{"compound": "Rb3Ag2NiCl9", "space_group": "P-3m1", "method": "r²SCAN+U+rVV10", "number of electrons in occupied 4p states per Rb atom": 6.0, "occupied Rb 4p band center relative to the Fermi level [eV]": -9.38, "number of electrons in occupied 4d states per Ag atom": 9.5, "occupied Ag 4d band center relative to the Fermi level [eV]": -3.54, "number of electrons in occupied 3d states per Ni atom": 8.3, "occupied Ni 3d band center relative to the Fermi level [eV]": -3.78}
{"compound": "Fr2AuAsCl6", "space_group": "Fm-3m", "method": "r²SCAN+rVV10", "electron DOS effective mass [m₀]": 0.67, "300 K effective density of conduction-band states N_C [per cm³]": 1.4e+19, "splitting between the lowest and second-lowest conduction bands [eV]": 2.89, "effective mass of holes [m₀]": 0.31, "hole density-of-states effective mass [m₀]": 0.90, "hole effective density of states (Nv) at room temperature [per cm³]": 2.1e+19}
{"compound": "Bi2ClF5", "space_group": "Immm", "method": "DFT-HSE06", "calculated minimum direct band gap [eV]": 5.25, "calculated SOC-corrected band gap [eV]": 4.10, "calculated minimum direct band gap with spin-orbit coupling [eV]": 4.10}
{"compound": "Cu3Co3Te8", "space_group": "R-3m", "method": "DFT-r2SCAN", "ratio of absorption cross-section to particle volume for a small sphere suspended in water at wavelengths of 400 to 700 nm [μm²/μm³]": 19, "ratio of absorption cross-section to particle volume for a small sphere suspended in water at wavelengths of 700 to 1350 nm [μm²/μm³]": 6.8}
{"compound": "Y4Co3Ga16", "space_group": "P4/mmm", "method": "DFT-r2SCAN", "EFG V_zz (Y) [×10²¹ V/m²]": 2.06, "asymmetry parameter η of the Y EFG tensor": 0.99}
{"compound": "YTiTaIr2", "space_group": "I-4m2", "method": "DFT-r2SCAN", "average partial charge on yttrium by Bader partitioning [e]": 1.76, "average partial charge on titanium by Bader partitioning [e]": 1.41, "average partial charge on tantalum by Bader partitioning [e]": 1.14, "average partial charge on iridium by Bader partitioning [e]": -2.16}
{"compound": "TiP3O9", "space_group": "Cc", "method": "r²SCAN+U", "stiffness matrix element C11 [GPa]": 116, "stiffness matrix element C12 [GPa]": 30.5, "stiffness matrix element C13 [GPa]": 18.9, "stiffness matrix element C22 [GPa]": 107, "stiffness matrix element C23 [GPa]": 31.6, "stiffness matrix element C33 [GPa]": 79.7}
{"compound": "ZnGaAl14", "space_group": "Amm2", "method": "DFT-r2SCAN", "number of electrons in occupied 3p states per Al atom": 2.1, "occupied Al 3p band center relative to the Fermi level [eV]": -4.59}
{"compound": "FePd8Zn2", "space_group": "Immm", "method": "DFT-r2SCAN", "net magnetization [μ_B/atom]": 0.4}
{"compound": "Ag2F3", "space_group": "R-3c", "method": "DFT-r2SCAN", "bulk resistivity times mean free path along the axis where the product is largest [×10⁻¹⁶ Ω m²]": 37.1, "transport spin polarization [%]": -100}
{"compound": "La6C2O3N", "space_group": "C2/m", "method": "DFT-r2SCAN", "average interband ε₂ between 800 and 2500 nm": 2.9}
{"compound": "SrLaMgIn", "space_group": "P4mm", "method": "DFT-r2SCAN", "ratio of absorption cross-section to particle volume for a small sphere suspended in water at wavelengths of 400 to 700 nm [μm²/μm³]": 23, "ratio of absorption cross-section to particle volume for a small sphere suspended in water at wavelengths of 700 to 1350 nm [μm²/μm³]": 5.7}
{"compound": "Sr2CoRhO5", "space_group": "Cmc2_1", "method": "r²SCAN+U", "first-neighbor distance r(Co–O) [angstrom]": 1.77, "first-neighbor distance r(Rh–O) [angstrom]": 2.06, "first-neighbor distance r(Sr–O) [angstrom]": 2.41}
{"compound": "Ba2BiTe4", "space_group": "C2/m", "method": "r²SCAN+rVV10", "EFG V_zz (Ba) [×10²¹ V/m²]": -4.28, "asymmetry parameter η of the Ba EFG tensor": 0.09, "magnitude of the Ba quadrupole coupling constant [MHz]": 24.4, "highest ν_NQR(Ba) [MHz]": 12.2, "EFG V_zz (Bi) [×10²¹ V/m²]": -15.7, "asymmetry parameter η of the Bi EFG tensor": 0.35}
{"compound": "Y3Ni4Zn2", "space_group": "Amm2", "method": "DFT-r2SCAN", "average partial charge on yttrium by Bader partitioning [e]": 1.57, "average partial charge on nickel by Bader partitioning [e]": -1.00, "average partial charge on zinc by Bader partitioning [e]": -0.35}
{"compound": "LaTaSi3", "space_group": "P6_3/mmc", "method": "DFT-r2SCAN", "heat of formation [eV/atom]": -0.6}